Calculated properties

RPBE gives asymmetric Σ3 (111̄)/(1̄1̄5) tilt boundary about [11̄0] in face-centred cubic silver (remark: the same calculation in r2SCAN missed its lab check; a lower structure may exist; may depend on the cell's size; the boundary is a wide layer) a grain boundary energy per unit area of 0.345 J m⁻².

r2SCAN+rVV10 + harmonic transition-state theory on rescaled r2SCAN geometries and vibrations gives interstitial Cl diffusion in NiSi (Pnma) (parallel to [010], the direction of highest diffusivity, in 1 bar HCl + 1 bar H₂, treated as a dilute solid solution with no compound phases, at equilibrium Cl replaces one Si and pushes it off its site) (remark: not checked against measurements; the small cell strains the interstitial, raising its energy; the small cell strains the saddle, raising its energy; one saddle of the network is mostly a move of host atoms, with an assumed prefactor; an unconverged hop may be higher; a lower path may have been missed; reaching this path from the most stable site may cost more) a log10 permeability in atoms/(m·s) at 100 °C of -79.8, a log10 permeability in atoms/(m·s) at 400 °C of -36.5 and a log10 permeability in atoms/(m·s) at 800 °C of -16.3.